First-principles data

GGA-PBEsol gives Pb substituting for Tl in ZrAl3-type Pd3Tl (I4/mmm) (12.5% Pb) a D(E) averaged from about 0.4 eV below to about 0.4 eV above EF of 0.426 states/eV per atom. PET-MAD-S 1.6+D3(BJ) (machine-learned potential) predicts that CdHg₄Se₄Te (Imm2) (remark: without LO-TO splitting) has a highest Γ-point phonon frequency of 176 cm^-1. DFT-LDA predicts that the (110) surface of VN (F-43m) (7.7 Å film) has an average distance from each atom to its closest neighbor of 1.825 angstrom, a slab thickness between the outermost nuclei of 6.505 angstrom and a min. internuclear distance of 1.785 angstrom. r²SCAN gives In₂AlP₂Sb (I4mm) a mean atomic volume of 23.2 Å^3/atom.